rock-salt KCl in Fm-3m, (110) surface, 11.3 Å film | DFT-PBE | ionization energy: 5.77 eV; vs measured: KCl (Fm-3m): ionisation energy 8.72 eV (photoelectric threshold)